[r2SCAN+rVV10] monoclinic Ge1 Li1 Sc1 Se3 (#11): atomic volume = 22.1 Å³/atom
[DFT (r2SCAN)] monoclinic Ca2 N4 Nb1 Ti1 (#10): atomic volume = 11.8 Å³/atom
[DFT (r2SCAN)] orthorhombic Ga5 Pt1 Sc6 (#65): atomic volume = 18.5 Å³/atom
[DFT (r2SCAN)] tetragonal Ca2 Cu4 Ga1 Ge3 (#115): atomic volume = 17.1 Å³/atom
[DFT (r2SCAN)] orthorhombic Ca3 In2 Ni2 (#57): atomic volume = 23.6 Å³/atom
[DFT (r2SCAN)] orthorhombic Al2 Y1 Zn1 (#63): atomic volume = 19.3 Å³/atom
[DFT (r2SCAN)] rhombohedral Bi2 Ca1 Hf1 O6 (#146): atomic volume = 15.0 Å³/atom
[DFT (r2SCAN)] Sr4(BO3)2(O2) (P-1): atomic volume = 14.8 Å³/atom